Calculated properties

Crystal, Symmetry, Case, Method, Remark, Result
tetragonal AlMg₂CuSe₄, "I4̄2m, no. 121", antisite magnesium on the aluminum sublattice (MgAl), r²SCAN with HSE06 band edges, further charges may be stable, number of unpaired electrons per defect of charge 0 1; number of unpaired electrons per defect of charge -1 0.00
monoclinic InRb₆P₃S₁₄, "C2/c, no. 15", "rubidium vacancy defect (VRb), site 8f at 0.09 0.12 0.09", r²SCAN+rVV10 with HSE06 band edges, further charges may be stable, number of unpaired electrons per defect of charge 0 1; number of unpaired electrons per defect of charge -1 0.00
CdP2, Pna21, Cd vacancy, r²SCAN with HSE06 band edges, further charges may be stable, number of unpaired electrons per defect of charge 0 0.00; number of unpaired electrons per defect of charge -1 1; number of unpaired electrons per defect of charge -2 0.00
tetragonal ordered Sr₀.₅Ca₀.₅Se, "P4/nmm, no. 129", manganese incorporated on the calcium sublattice (MnCa), r²SCAN+rVV10 with HSE06 band edges, -, number of unpaired electrons per defect of charge +1 4; number of unpaired electrons per defect of charge 0 5
monoclinic SnGa₄S₇, "Pc, no. 7", interstitial sulfur (Sᵢ), r²SCAN with HSE06 band edges, further charges may be stable, number of unpaired electrons per defect of charge +2 0.00; number of unpaired electrons per defect of charge 0 0.00; number of unpaired electrons per defect of charge -1 1; number of unpaired electrons per defect of charge -2 0.00
cubic ordered Ga₀.₇₅Al₀.₂₅Sb, "P4̄3m, no. 215", gallium vacancy defect (VGa), r²SCAN+rVV10 with HSE06 band edges, further charges may be stable, number of unpaired electrons per defect of charge -1 2; number of unpaired electrons per defect of charge -2 1; number of unpaired electrons per defect of charge -3 0.00
rhombohedral perovskite lanthanum aluminium oxide, -, chlorine incorporated on the oxygen sublattice (ClO), r²SCAN with HSE06 band edges, further charges may be stable, number of unpaired electrons per defect of charge +1 0.00; number of unpaired electrons per defect of charge 0 1
4H-stannic sulfide, "P6₃mc, no. 186", europium incorporated on the tin sublattice (EuSn), r²SCAN+rVV10 with HSE06 band edges, -, number of unpaired electrons per defect of charge +1 4; number of unpaired electrons per defect of charge 0 5; number of unpaired electrons per defect of charge -1 6